* Pd_Mo defect 4.1 Å beneath the Si-terminated (110) surface of Mo3Si: rev-vdW-DF2 (remark: this method missed its lab check on pure metals) substitution energy (Pd taken from solid Pd, Mo returned to solid Mo) 1.25 eV
* β-trisilicon tetranitride, complex formed by a carbon-for-silicon substitution and a carbon-for-silicon substitution, total magnetic moment 1 μB for q = -1 and 0 μB for q = -2, metastable configuration at q = -1: HSE06 hybrid DFT (remark: one charge is never the lowest (negative U); such energies were too low in their lab check) vertical emission energy if radiative (electron capture at charge -1) 3.45 eV, vertical photoionization energy (electron release from charge -2) 5.04 eV, vertical emission energy if radiative (hole capture at charge -2) 0.73 eV, vertical photoionization energy (hole release from charge -1) 2.31 eV
* cubic yttrium sesquioxide, antimony-for-yttrium substitution, 6-coordinate Y site, mean Y–O bond length 2.28 Å, spin-only moments 0 μB (charge +2) and 1 μB (charge +1): HISS (remark: one charge is never the lowest (negative U); this method missed its lab check) transition level above valence band (+2/+1) 4.47 eV, transition level below conduction band (+2/+1) 1.95 eV
* monoclinic (P21/c) Hf0.5Zr0.5O2 with Y on 3.12% of the cation sites and F on 1.56% of the anion sites, stress-free, one quasi-random Zr16Hf15YO63F cell: DFT-LDA (remark: not checked against measurements) mean optical permittivity 5.08